DFT results

amorphous In-Ga-O with In:Ga = 2:1, In atom (bonded to 6 O; 3.85 Å from the defect) at interstitial H (charge -1; as H on metal; nearest metals In at 1.8 Å, In at 1.9 Å, In at 2.9 Å, In at 3.0 Å and Ga at 3.7 Å); HSE06 on r2SCAN geometries (remark: such values missed their lab check, which had only other elements; a learned potential made the glass; usually not the lowest form at this charge); C_Q(¹¹⁵In) 201 MHz